{"formula": "ZrTeS4", "sg": "No. 10", "case": "2D slab, 2 ML", "xc": "DFT-LDA", "conduction band minimum below the vacuum level [eV]": 5.1}
{"formula": "YPd6Zn5", "case": "(010)-oriented film, film thickness ca. 12 Å, Miller indices {110} referred to the underlying tetragonal lattice", "xc": "GGA-PBEsol", "density of states within about 0.2 eV of the Fermi energy [states/eV per atom]": 0.429}